With HSE06-D3(BJ)//r2SCAN+rVV10, we obtain for the reaction GeH3* + H* → GeH2* + H2(g) (elimination from an adsorbed fragment; the group's H leaves with the other site's H) at two bonded surface atoms (Ge-GeH3 and Ge-H) on otherwise H-passivated Si(110) surface (1.25 nm² surface cell) (remark: not checked against measurements; may be too high, as the path was followed without spin; the path's product lies well above the lowest) a reverse barrier from the adsorbed products of 0.20 eV.
Calculations on TiI2⁻ formation by gas-phase elimination of atomic O from TiOI2⁻ with ωB97M-V//ωB97X-D3(BJ) (remark: not checked against measurements; unsure, as CCSD(T) disagrees; a ground state's spin is unsure) yield a reaction energy for dissociation at 0 K of 7.50 eV.